With r2SCAN+U, we obtain for CaFe2(PO4)2 in P21/c a maximum local magnetic moment of 3.43 Bohr magnetons, a net magnetization of 0.00 T and a ferromagnetic stabilization energy relative to the lowest competing magnetic order of -3 meV per magnetic atom.